First-principles data

formula & case & method & remark & zirconium 3d5/2 ionisation energy referred to the adsorbate-free surface's vacuum level after calibration against a single measured line [eV] \\
\hline
hydroxylated monoclinic ZrO2(-111), with 4.5 bridging OH per nm² & surface Zr atom (bonded to 6 O, and to N of the adsorbate; 1.8 Å below the adsorbate-free surface's top heavy atom) beside intact adsorbed aniline, coverage 0.75 per nm² & r²SCAN ΔSCF on r²SCAN+rVV10 geometries & its lab check passed, but had no case like this; its calibration, in a metal, may not carry over; a bond of the surface opens; less sure for a transition metal in a compound & 186.07 \\